gas-phase dissociative ionization e⁻ + SnH3(NHMe) → SnH2(NHMe)⁺ + H + 2 e⁻; PBE0-D3(BJ)//ωB97X-D3(BJ) (remark: not checked against measurements); minimum energy thermochemically required for the reaction at 0 K: 9.66 eV
the gas-phase dissociative ionization e⁻ + InMeI2 → InMeI + I⁺ + 2 e⁻; CCSD(T)//ωB97X-D3(BJ) (remark: not checked against measurements); minimum energy thermochemically required for the reaction at 0 K: 13.06 eV
gas-phase dissociative electron attachment e⁻ + TiEtCl → TiCl + C2H5⁻; B2GP-PLYP-D3(BJ)//ωB97X-D3(BJ) (remark: not checked against measurements); minimum energy thermochemically required for the reaction at 0 K: 2.87 eV
the gas-phase ion-pair formation e⁻ + HfBr(NMe2) → Hf(NMe2)⁺ + Br⁻ + e⁻; CCSD(T)//ωB97X-D3(BJ) (remark: not checked against measurements; the spin-orbit correction may lower a closed shell slightly too much; spin-contaminated); minimum energy thermochemically required for the reaction at 0 K: 7.24 eV
the gas-phase dissociative electron attachment e⁻ + CoO(OH) → Co(OH)⁻ + O; ωB97M-V//ωB97X-D3(BJ) (remark: not checked against measurements; unsure, as CCSD(T) disagrees); minimum energy thermochemically required for the reaction at 0 K: 3.03 eV
CHClI⁻ formation by electron attachment to gas-phase CH2ClI with loss of a neutral hydrogen atom; ωB97M-V//ωB97X-D3(BJ) (remark: not checked against measurements); minimum energy thermochemically required for the reaction at 0 K: 2.42 eV
gas-phase dissociative ionization e⁻ + PO(OMe)2 → P(OMe)2⁺ + O + 2 e⁻; r2SCAN-D4//ωB97X-D3(BJ) (remark: not checked against measurements); minimum energy thermochemically required for the reaction at 0 K: 12.13 eV
SiHBr⁻ formation by electron attachment to gas-phase Si(O)HBr with loss of a neutral oxygen atom; PBE0-D3(BJ)//ωB97X-D3(BJ) (remark: not checked against measurements); minimum energy thermochemically required for the reaction at 0 K: 4.46 eV